DFT results

ZrCo3Si2 (P6/mmm, #191), substitutional gallium impurity at the silicon site, site fraction 1/12 by vdW-DF2 (remark: doubtful: it includes the strain energy of another functional's geometry) → substitution energy E_sub 0.8 eV
TiMoCo6Al4 (I4/mmm, #139) by BEEF-vdW → mean density of states in a window of roughly ±0.4 eV centred on EF 0.671 states/eV per atom
Pt2Ni3CuAl6 (Cm, #8), substitutional gold impurity at the platinum site (next to 8 Al, 1 Cu, 4 Ni and 1 Pt), site fraction 1/6 by r2SCAN → mean density of states in a window of roughly ±0.4 eV centred on EF 0.285 states/eV per atom
CrGe2F6 (P-1, #2), 2D sheet, 2L by r2SCAN+rVV10 → ionisation energy 3.9 eV